cubic antiperovskite Rb3AuO, neutral Ar interstitial (Ar(i)), relative to the pure elements, supercell of 40 atoms | HSE (remark: doubtful: it includes the strain energy of another functional's geometry) | formation energy E_f: 1.0 eV
tetragonal TaNb2Ge2 (No. 127) | r²SCAN | electronic DOS in a window of about ±0.2 eV centered on the Fermi energy: 0.526 states/eV per atom
monoclinic ordered CdS0.25Se0.75 (No. 12), (010) slab, thickness t = 9.8 Å | r²SCAN | avg. NN distance r_NN: 2.694 angstrom | vertical distance between the film's topmost and bottommost nuclei: 8.072 angstrom | smallest interatomic separation: 2.619 angstrom
tetragonal MgFe4Rh5 (No. 123), (110) slab, thickness t = 8.4 Å | r²SCAN | electronic DOS in a window of about ±0.2 eV centered on the Fermi energy: 0.436 states/eV per atom | electron spin polarization in an energy window around E_F: -51.07 % | max. atomic spin moment m_s: 3.478 μ_B